First-principles data

a free-standing (111) slab of polar orthorhombic (Pca21) Hf0.5Zr0.5O2 with 5 cation layers (c-axis polarization, plane-by-plane Hf/Zr alternation, 1 extra Cl⁻ on the + surface and as many extra H⁺ on the − surface per 45 Å² cell) was studied in one-shot HSE06 on r2SCAN+rVV10 orbitals and geometries (remark: not checked against measurements; sensitive to the arrangement of H), where its change in ionisation energy from the bare film (from the bulk band edge, mean of both faces) equals -0.16 eV.
Within r2SCAN+rVV10, tetrakis(dimethylamido)hafnium adsorbed on a full inhibitor layer of 1,3-diisopropylimidazol-2-ylidene (bound by IiPr → C9H15N2* + ½ H2; 1.3 per nm²) on clean W(110) surface (A = 1.48 nm² per cell) (remark: the reference layer relaxed to a lower form) is found to have a shortest distance from the molecule's H to the surface's W of 2.46 Å, a height of the precursor's Hf above the undisturbed layer's top heavy atom of 2.0 Å and a net Bader charge of the adsorbed molecule of -0.05 e.
AlCl3 adsorbed on a bare RuAl(110) slab (molecularly adsorbed at 1.00 per nm²) was studied in r2SCAN+rVV10 (remark: this method missed its lab check; at best metastable, as a reacted form is lower in r2SCAN+rVV10), where its adsorption energy (against half a free Al2Cl6 molecule) equals -1.86 eV.
The reaction [C5H7O2]* + Mo(CO)6 → [C5H7O2]Mo(CO)5* + CO at a full inhibitor layer of acetylacetone (enol) (bound by Hacac → C5H7O2* + ½ H2; 3.3 per nm²) on clean Mo(110) surface (A = 1.54 nm² per cell) was studied in r2SCAN+rVV10 (remark: not checked against measurements; an unconfirmed saddle), where its transition-state energy (relative to the separated reactants) equals 1.85 eV and its activation barrier (from the adsorbed state) equals 2.31 eV.
Within LAK, the barium aluminum germanide BaAlGe (P-6m2, hexagonal) (after r2SCAN structural relaxation) (remark: the lattice has imaginary phonons at 295 K in one or more functionals) is found to have a ballistic conductance per area (across the (0001) plane) of 0.212 ×10¹⁵ S/m², a ballistic conductance per area (across the (10-10) plane) of 0.368 ×10¹⁵ S/m², a ballistic conductance per area (across the (11-20) plane) of 0.363 ×10¹⁵ S/m² and a ballistic conductance per area (across the (10-11) plane) of 0.327 ×10¹⁵ S/m².
Within r2SCAN + Boltzmann transport with a constant mean free path, the calcium silicide Ca5Si3 (I4/mcm, tetragonal) (after r2SCAN structural relaxation) (remark: this method missed its lab check; the structure isn't fully relaxed; the mean Hall coefficient's sign depends on the scattering that is assumed; the bands' parts of the mean Hall coefficient nearly cancel, so unequal scattering could change even its sign) is found to have an ordinary weak-field Hall coefficient at 295 K (negative if electron-like) (field along a) of 29.1 ×10⁻¹⁰ m³/C, an ordinary weak-field Hall coefficient at 295 K (negative if electron-like) (field along c) of -49.7 ×10⁻¹⁰ m³/C and an ordinary weak-field Hall coefficient at 295 K (negative if electron-like) (averaged over directions) of 2.83 ×10⁻¹⁰ m³/C.
The etch step (*O)2SiF2 + HF(g) + NH3(g) → (*O)SiF3 + *OH + NH3(g) (HF breaking the Si-O back bond, with NH3 as the proton's relay) on F-terminated α-quartz SiO2(0001) (9.7 F/nm²) (simulation cell of 1.44 nm²) was studied in r2SCAN+rVV10 (remark: the saddle covers only a later part of the step), where its lower bound on the transition state's imaginary frequency equals 242 cm-1.
Within PBE0-D3(BJ), the gas-phase reaction RuF → Ru + F (remark: spin-orbit coupling is treated only roughly) is found to have a Ru-F distance to the leaving ligand in the reactant of 1.903 Å, a total Wiberg-Mayer bond order to the leaving ligand of 0.70, a relaxed force constant of the bond that breaks of 284 N/m, a Bader charge on the leaving ligand in the reactant of -0.67 e and an electronic dissociation energy to unrelaxed fragments of 395 kJ/mol.
The single Shockley stacking fault (4,2) on (0001) in SiC (P6_3mc, hexagonal) (6H polytype, Zhdanov symbol read towards the Si-terminated face, out-of-plane strain of −3% (compressive), enthalpy at that constant stress) was studied in LDA on r2SCAN geometries, where its step in an electron's potential energy across the fault (going towards the cation face) equals 0.001 eV.
A defect pair of a Ti-for-Hf substitution and a native O interstitial in polar orthorhombic HfO2 (Pca2_1, orthorhombic) (ground-state configuration in each charge state) was studied in r2SCAN meta-GGA (remark: not checked against measurements), where its lowest principal value of the elastic dipole (positive if it expands the crystal) (charge +2, Fermi level at the valence band top) equals -3.9 eV, its middle principal value of the elastic dipole (positive if it expands the crystal) (charge +2, Fermi level at the valence band top) equals 0.5 eV and its highest principal value of the elastic dipole (positive if it expands the crystal) (charge +2, Fermi level at the valence band top) equals 15.4 eV.
Within HSE06 on r2SCAN geometries, an O atom (bonded to 2 In and 1 Ga at 1.82 to 2.24 Å) in low-density amorphous InGaZnO4 (5.24 g/cm³) (quenched sample no. 4, free of defects) (remark: such values missed their lab check; a learned potential made the glass) is found to have a quadrupole coupling C_Q of ¹⁷O of 5.56 MHz.
Within r2SCAN+rVV10//rev-vdW-DF2, NbI2 adsorbed on Si-terminated NbSi2(10-12) (remark: the same calculation in rev-vdW-DF2 missed its lab check; the surface itself rearranges) is found to have a formation energy (against Nb(s), HI(g) and H2(g)) of -4.10 eV.